Within r2SCAN+rVV10, orthorhombic KNaV2N4 (Pmma, orthorhombic) is found to have a density ρ of 3.38 g/cm^3, a signed distance to the hull of all other phases (positive above) of 33 meV/atom and an E_coh of 4.82 eV/atom.
tetragonal BaAg2As2 (I4/mmm, tetragonal) was studied in r2SCAN+rVV10, where its magnetization M equals 0.00 Bohr magnetons per atom.
orthorhombic BaSrI3 (Cmc2_1, orthorhombic) was studied in HSE06 hybrid DFT, where its theoretical band gap equals 0.77 eV.
orthorhombic V2CrReB4 (Pmm2, orthorhombic) was studied in DFT (PBE), where its magnetization M equals 0.00 Bohr magnetons per atom.
Within r2SCAN meta-GGA, cubic Rh2CuPb (Fm-3m, cubic) is found to have a magnetization M of 0.00 Bohr magnetons per atom.
Within r2SCAN meta-GGA, pyrite-type manganese ditelluride (Pa-3, cubic) is found to have a formation energy per atom of -0.41 eV/atom. Experiment gives MnTe2 (Pa-3) a formation enthalpy of -125.6 kJ/mol.
Within r2SCAN meta-GGA, monoclinic BaNi2Sb2 (C2/m, monoclinic) is found to have a density ρ of 7.13 g/cm^3, a signed distance to the hull of all other phases (positive above) of -6 meV/atom, an E_coh of 3.89 eV/atom and a DOS at E_F of 0.65 per eV per atom.
Within HSE06 hybrid DFT, cubic CaTe2 (Pa-3, cubic) is found to have a theoretical band gap of 2.59 eV.